We ran r2SCAN meta-GGA on Ru substituting for Ti at the coincidence interface of C54 TiSi2(001) with Ru(0001) (most stable site, one solute atom per 0.79 nm², matched at 1:3 surface cells, rotated by 29.9°, Ru strained by 2% and 1.4%, with a the shortest axis and c the longest) (remark: an idealized interface, with no sites tried inside the Ru) and found that its shortest Ru-Si distance from the solute is 2.37 Å, its shortest Ru-Ru distance from the solute is 2.78 Å, its shortest Ru-Ti distance from the solute is 3.00 Å, its Bader charge of the Ru solute is -0.80 e, its Hirshfeld magnetic moment of the Ru solute is 0.00 μB and its Voronoi volume of the Ru solute is 13.4 Å³.